First-principles data

Crystal & Case & Functional & Remark & Relaxation volume (charge state +2, electron reservoir at the VBM) [Å^3] & ΔV$_{rel}$ (q = +2, E$_F$ = E$_C$) [Å^3] & Slope of defect formation energy vs. (001) biaxial tensile strain, charge state +2, Fermi level at VBM [meV/%] & Lowest slope of formation energy vs. tensile strain among defect orientations, uniaxial stress along [100], charge +2, Fermi level at the valence band maximum [meV/%] & Formation energy change per unit tensile strain under [100] uniaxial stress, highest value over orientations, q = +2, E$_F$ at the valence band maximum [meV/%] \\
\hline
rhombohedral perovskite LAO & H interstitial neighboring F at the O position, lowest-energy configuration for each charge state & HSE06 & rough, as the host's stress is far from linear; the pair may not be bound; not checked against measurements & 5.3 & 2.4 & -104 & -67 & 47 \\